r2SCAN gives C at the [11̄0] Σ19 (116) symmetric tilt grain boundary in bcc Mo (site of lowest segregation energy, one solute atom per 0.61 nm²) a distance from the C solute to the nearest Mo atom of 2.13 angstrom, a net atomic charge of the C solute (Bader) of -1.53 e and a Voronoi volume V_V of solute C of 10.3 Å³.